Computed values

## Mn2CoAl3 (P4/mmm), +3% biaxial strain in the (001) plane
PBEsol+DMFT results
maximum long-time d-shell magnetic moment in the paramagnetic phase: 2.015 μ_B
max. instantaneous d moment: 2.601 μ_B

## In3Te2 (indium telluride) (R-3m, no. 166), under 2 GPa
LDA results
calculated energy gap: 0.0 eV